Simulation summary

InGaS2 [I4/mcm], Si substituting for Ga, 1 in 8; AM05; electronic DOS in a window of about ±0.4 eV centered on the Fermi energy 0.048 states/eV per atom
Hf$_2$Pd$_9$Sn [P4/mmm], Zr at the Hf position, 1/4 substitution; DFT-r2SCAN; electronic DOS in a window of about ±0.4 eV centered on the Fermi energy 0.168 states/eV per atom
Mg$_4$NiZn [Fmmm], Sn at the Zn position, 1/4 substitution; r2SCAN+SOC; electronic DOS in a window of about ±0.4 eV centered on the Fermi energy 0.374 states/eV per atom
LaPt$_4$Al$_3$ [R-3m], Sn at the Al position (8-fold site), 1/21 substitution; DFT-HSE06; electronic DOS in a window of about ±0.4 eV centered on the Fermi energy 0.236 states/eV per atom
ScIrSn [P4/nmm]; DFT-PBEsol; electronic DOS in a window of about ±0.4 eV centered on the Fermi energy 0.378 states/eV per atom
Ta$_6$WC$_7$ [C2/m], neutral W antisite on the Ta site (site 1 of 3), calculated in a cell of 56 atoms; HSE03; electronic DOS in a window of about ±0.4 eV centered on the Fermi energy 0.291 states/eV per atom
WMoIr3Co3 [P-6m2]; DFT-r2SCAN; electronic DOS in a window of about ±0.4 eV centered on the Fermi energy 0.571 states/eV per atom; spin polarization near the Fermi level -4.92 %; largest on-site spin moment 1.438 μ_B
SrRh$_2$Ga$_2$ [Cmme], Si at the Ga position (4-fold site), 1/12 substitution; r2SCAN+D3(BJ)-ATM; electronic DOS in a window of about ±0.4 eV centered on the Fermi energy 0.391 states/eV per atom
Ta$_3$Mo$_5$ [I4mm], Ti at the Ta position (next to 8 Mo and 6 Ta), 1/12 substitution; optB88-vdW; electronic DOS in a window of about ±0.4 eV centered on the Fermi energy 0.584 states/eV per atom
Sc$_3$Si$_2$ [P4/mbm]; DFT-HSE06; electronic DOS in a window of about ±0.4 eV centered on the Fermi energy 0.605 states/eV per atom
Ge$_5$Si$_2$C$_9$ [Pm], neutral C vacancy (site 1 of 9), calculated in a cell of 32 atoms; DFT-r2SCAN; electronic DOS in a window of about ±0.4 eV centered on the Fermi energy 0.156 states/eV per atom
Ta$_6$VC$_7$ [R-3m], Nb at the Ta position (site 3 of 3), 4.17% Nb substitution; DFT-r2SCAN (remark: doubtful: the cells may differ in a second way, such as a distortion that only some of them made, so their differences needn't come from the stated change); electronic DOS in a window of about ±0.4 eV centered on the Fermi energy 0.336 states/eV per atom